Computed values

* β-silicon nitride [P63/m], Ce substituting for Si (Ce_Si): r2SCAN with HSE06 band edges (remark: further charges may be stable) donor level (1+/0) above E_v 0.63 eV, donor level (1+/0) below E_c 5.14 eV, acceptor level (0/1−) above E_v 3.34 eV, acceptor level (0/1−) below E_c 2.43 eV, double acceptor level (1−/2−) above E_v 5.72 eV, double acceptor level (1−/2−) below E_c 0.05 eV
* Pa3Rh3Sb4 [I-43d], interstitial H atom (H_i): DD-RSH-CAM donor level (1+/0) above E_v 0.25 eV, donor level (1+/0) below E_c 0.48 eV
* AgZnInTe3 [Cm], Te vacancy, site 2a at 0.49 0 0.25: r2SCAN+rVV10 with HSE06 band edges (remark: further charges may be stable) transition level (2+/0) above E_v 0.03 eV, transition level (2+/0) below E_c 0.99 eV
* monoclinic HfO2 [P21/c], F on O's site next to Sr on Hf's site: r2SCAN meta-GGA (remark: the host may rearrange around F_O–Sr_Hf(+1)) transition level (1+/1−) above E_v 0.23 eV